[r²SCAN + spin-orbit coupling] Rb2Ni3S4 (rubidium nickel sulfide) in Fmmm: valence-band spin splitting = 0.00 meV, valence-band linear Rashba/Dresselhaus spin-splitting coefficient = 0.00 eV Å, spin splitting of the conduction band = 0.00 meV, spin-splitting parameter α of the conduction band = 0.00 eV Å
[r²SCAN + spin-orbit coupling] RbKHgBr4 in P21/m: valence-band spin splitting = 0.00 meV, valence-band linear Rashba/Dresselhaus spin-splitting coefficient = 0.00 eV Å, spin splitting of the conduction band = 0.00 meV, spin-splitting parameter α of the conduction band = 0.00 eV Å
[r²SCAN + spin-orbit coupling] C2H8CdCl2N4S2 in Pmn21: valence-band spin splitting = 0.00 meV, spin splitting of the conduction band = 0.00 meV
[r²SCAN + spin-orbit coupling] K2NaTlO3 (potassium sodium thallium oxide) in P2_1/c: valence-band spin splitting = 0.00 meV, valence-band linear Rashba/Dresselhaus spin-splitting coefficient = 0.00 eV Å, spin splitting of the conduction band = 0.00 meV, spin-splitting parameter α of the conduction band = 0.00 eV Å
[r²SCAN + spin-orbit coupling] LaAlSe2 in Pm: valence-band spin splitting = 44 meV, spin splitting of the conduction band = 10 meV
[r²SCAN + spin-orbit coupling] Li6NI3 in I4/m: valence-band spin splitting = 0.00 meV, valence-band linear Rashba/Dresselhaus spin-splitting coefficient = 0.00 eV Å, spin splitting of the conduction band = 0.00 meV, spin-splitting parameter α of the conduction band = 0.00 eV Å
[r²SCAN + spin-orbit coupling] SrVO2(SeO3)F in Pbca: valence-band spin splitting = 0.00 meV, valence-band linear Rashba/Dresselhaus spin-splitting coefficient = 0.00 eV Å, spin splitting of the conduction band = 0.00 meV, spin-splitting parameter α of the conduction band = 0.00 eV Å
[r²SCAN + spin-orbit coupling] Rb3KCaCl6 (rubidium potassium calcium chloride) in R-3c: valence-band spin splitting = 0.00 meV, valence-band linear Rashba/Dresselhaus spin-splitting coefficient = 0.00 eV Å, spin splitting of the conduction band = 0.00 meV, spin-splitting parameter α of the conduction band = 0.00 eV Å
[r²SCAN + spin-orbit coupling] ThCs2Cl4F2 in C2/m: valence-band spin splitting = 0.00 meV, valence-band linear Rashba/Dresselhaus spin-splitting coefficient = 0.00 eV Å, spin splitting of the conduction band = 0.00 meV, spin-splitting parameter α of the conduction band = 0.00 eV Å
[r²SCAN + spin-orbit coupling] Bi3SbTe6 in P2_1/m: valence-band spin splitting = 0.00 meV, valence-band linear Rashba/Dresselhaus spin-splitting coefficient = 0.00 eV Å, spin splitting of the conduction band = 0.00 meV, spin-splitting parameter α of the conduction band = 0.00 eV Å
[r²SCAN + spin-orbit coupling] KPdCl3 (potassium palladium chloride) in C2/m: valence-band spin splitting = 0.00 meV, valence-band linear Rashba/Dresselhaus spin-splitting coefficient = 0.00 eV Å, spin splitting of the conduction band = 0.00 meV, spin-splitting parameter α of the conduction band = 0.00 eV Å
[r²SCAN + spin-orbit coupling] K2ZnCl4 in Pnma: valence-band spin splitting = 0.00 meV, valence-band linear Rashba/Dresselhaus spin-splitting coefficient = 0.00 eV Å, spin splitting of the conduction band = 0.00 meV, spin-splitting parameter α of the conduction band = 0.00 eV Å
[r²SCAN + spin-orbit coupling] MgSO4 in I41/amd: valence-band spin splitting = 0.00 meV, valence-band linear Rashba/Dresselhaus spin-splitting coefficient = 0.00 eV Å, spin splitting of the conduction band = 0.00 meV, spin-splitting parameter α of the conduction band = 0.00 eV Å
[r²SCAN + spin-orbit coupling] CdP4 in P21/c: valence-band spin splitting = 0.00 meV, valence-band linear Rashba/Dresselhaus spin-splitting coefficient = 0.00 eV Å, spin splitting of the conduction band = 0.00 meV, spin-splitting parameter α of the conduction band = 0.00 eV Å
[r²SCAN + spin-orbit coupling] Rb2LiAs in Cmcm: valence-band spin splitting = 0.00 meV, valence-band linear Rashba/Dresselhaus spin-splitting coefficient = 0.00 eV Å, spin splitting of the conduction band = 0.00 meV, spin-splitting parameter α of the conduction band = 0.00 eV Å
[r²SCAN + spin-orbit coupling] C4H16N2O10 in P-1: valence-band spin splitting = 0.00 meV, valence-band linear Rashba/Dresselhaus spin-splitting coefficient = 0.00 eV Å, spin splitting of the conduction band = 0.00 meV, spin-splitting parameter α of the conduction band = 0.00 eV Å
[r²SCAN + spin-orbit coupling] InBa2SbO in P2_1/m: valence-band spin splitting = 0.00 meV, valence-band linear Rashba/Dresselhaus spin-splitting coefficient = 0.00 eV Å, spin splitting of the conduction band = 0.00 meV, spin-splitting parameter α of the conduction band = 0.00 eV Å
[r²SCAN + spin-orbit coupling] C6H9ClN4O5 in P-1: valence-band spin splitting = 0.00 meV, valence-band linear Rashba/Dresselhaus spin-splitting coefficient = 0.00 eV Å, spin splitting of the conduction band = 0.00 meV, spin-splitting parameter α of the conduction band = 0.00 eV Å
[r²SCAN + spin-orbit coupling] Ga2SeO6 in P4_2/mnm: valence-band spin splitting = 0.00 meV, valence-band linear Rashba/Dresselhaus spin-splitting coefficient = 0.00 eV Å, spin splitting of the conduction band = 0.00 meV, spin-splitting parameter α of the conduction band = 0.00 eV Å
[r²SCAN + spin-orbit coupling] Ca3UP4 in P2/c: valence-band spin splitting = 0.00 meV, valence-band linear Rashba/Dresselhaus spin-splitting coefficient = 0.00 eV Å, spin splitting of the conduction band = 0.00 meV, spin-splitting parameter α of the conduction band = 0.00 eV Å
[r²SCAN + spin-orbit coupling] Ga2CuSe3I in Cm: valence-band spin splitting = 0.00 meV, valence-band linear Rashba/Dresselhaus spin-splitting coefficient = 0.22 eV Å, spin splitting of the conduction band = 0.00 meV, spin-splitting parameter α of the conduction band = 0.13 eV Å
[r²SCAN + spin-orbit coupling] AgTl2Br2Cl in Cmc2_1: valence-band spin splitting = 7 meV, spin splitting of the conduction band = 13 meV
[r²SCAN + spin-orbit coupling] SiCCl3F3 in C2/m: valence-band spin splitting = 0.00 meV, valence-band linear Rashba/Dresselhaus spin-splitting coefficient = 0.00 eV Å, spin splitting of the conduction band = 0.00 meV, spin-splitting parameter α of the conduction band = 0.00 eV Å
[r²SCAN + spin-orbit coupling] Ba3Sc2WO9 in P-3m1: valence-band spin splitting = 0.00 meV, valence-band linear Rashba/Dresselhaus spin-splitting coefficient = 0.00 eV Å, split-off gap in the conduction band = 0.32 eV, spin splitting of the conduction band = 0.00 meV, spin-splitting parameter α of the conduction band = 0.00 eV Å